Computed values

| formula | symmetry | system | method | remark | calculated HOMO-LUMO energy gap ΔE$_{HL}$ [eV] |
|---|---|---|---|---|---|
| InGaAsSb | P2221 | - | DFT (PBEsol) | - | 0.015 |
| Y$_{6}$TaNbO$_{14}$ | C2/m | neutral vacancy on the oxygen sublattice (V$_\text{O}$) (site 4 of 5), simulation box of 44 atoms | DFT (PBEsol) | doubtful: two programs disagree under PBEsol | 0.162 |
| Ba$_{2}$Cd$_{2}$As$_{3}$ | C2/m | cadmium-site aluminum (Al$_\text{Cd}$) (site 2 of 2), substitution level 1/12 | AM05 | - | 0.000 |
| sulvanite-type Cu3VTe4 | P-43m | Ti substituting for V, 1 in 4 | HSE06 hybrid DFT | - | 0.000 |
| SnGeBi$_{2}$Te$_{5}$ | R3m | tin-site indium (In$_\text{Sn}$), substitution level 1/4 | SOGGA | - | 0.000 |
| Y3RuI3 | P21/m | Sc substituting for Y (12-fold site), 1 in 12 | DFT (PBEsol) | - | 0.000 |
| rock-salt SnSe | Fm-3m | Ru substituting for Sn, 1 in 16 | HSE06 hybrid DFT | - | 0.117 |
| Sr$_{9}$Sn$_{3}$O$_{2}$ | P$\bar{3}$m1 | tin-site germanium (Ge$_\text{Sn}$) (site 2 of 2), substitution level 1/6 | vdW-DF2 | - | 0.000 |
| KAuTe | P6$_{3}$/mmc | gold-site lead (Pb$_\text{Au}$), with 25% lead | DFT (PBEsol) | - | 0.000 |
| HfZrTiPd$_{4}$As$_{4}$ | P1 | - | r2SCAN meta-GGA | - | 0.000 |
| Cu2In2S3Te | C2 | Hg substituting for Cu, 1 in 8 | r2SCAN meta-GGA | - | 0.000 |
| Y$_{4}$Al$_{4}$O$_{11}$ | Pm | - | DD-RSH-CAM | - | 3.564 |
| Ga$_{9}$NAs$_{8}$ | P31m | neutral hydrogen interstitial (H$_\text{i}$), simulation box of 36 atoms | r2SCAN+D4 | doubtful: the moment doesn't fit the electron count, so bands are partly filled on this k-mesh | 0.000 |
| black ZnP$_{2}$ | - | phosphorus-site palladium (Pd$_\text{P}$) (site 4 of 4), with 6.25% palladium | r2SCAN meta-GGA | - | 0.000 |
| In$_{3}$Ga$_{5}$TeSe$_{7}$ | P3m1 | neutral vacancy on the indium sublattice (V$_\text{In}$) (site 2 of 3), simulation box of 48 atoms | rVV10 | - | 0.000 |
| Ge2STe | Cc | neutral O interstitial, 32-atom cell | DFT (PBEsol) | - | 0.000 |